DFT results

Al-doped polar orthorhombic ZrO2 (Pca2₁) with Al on 6.25% of cation sites and charge-compensating vacancies on 1.56% of O sites (fully relaxed, one Zr30Al2O63 special quasirandom structure (SQS), single-domain, x_1 along the long axis and x_3 along P, with P referenced to fluorite) was studied in r2SCAN+rVV10 (remark: not checked against measurements), where its elastic stiffness C11 equals 319 GPa, its elastic stiffness C22 equals 381 GPa, its elastic stiffness C33 equals 391 GPa, its elastic stiffness C23 equals 131 GPa, its elastic stiffness C13 equals 100 GPa and its elastic stiffness C12 equals 127 GPa.